crystal	case	functional	remark	result
vacant In site close to the coherent, pseudomorphic In0.5Ga0.5As/InP(001) interface	InP side of interface 1, d = 0.8 Å, NN = 2 As + 2 P	HSE06	one site in one model; this method missed its lab check	isotropic As-75 hyperfine coupling of the atom with the most spin (charge state -2) 349.0 MHz
As_Ga near the HfO2/GaAs(110) interface	interface 2 (lower GaAs (110) vs HfO2), 4.9 Å into GaAs, site with 4 As bonds	HSE06	one site in one model; this method missed its lab check	isotropic As-75 hyperfine coupling of the atom with the most spin (charge state +1) 280.8 MHz